Calculations on the reaction Si-H* + AlMe3 → Si-AlMe2* + CH4 (ligand exchange on a hydrogen-ended surface) on Si(111), with one H on each top Si atom (1.15 nm² cell) with HSE06-D3(BJ)//r²SCAN+rVV10 with a ωB97M-V cluster correction (remark: not checked against measurements) yield an energy of adsorption of the unreacted species (exothermic taken as negative) of -0.49 eV, a reaction energy from separated reactants to separated products of -0.67 eV, a ΔE (separated reactants → adsorbed products, before desorption) of -0.85 eV and an energy required to desorb the gaseous product of 0.19 eV.